Calculated properties

formula & symmetry & system & functional & remark & vertical emission energy for radiative capture of an electron by the defect in charge state 0 [eV] & vertical electron photoionization energy of the defect in charge state -1 [eV] \\
\hline
monoclinic HfO2 & P21/c & Y on Hf's site next to a vacancy of O, on the O site with 3 Hf neighbours at a mean 2.08 Å, net spin 1 μB at charge 0 and 0 μB at charge -1 & HSE06 & such energies were too low in their lab check & 0.27 & 2.13 \\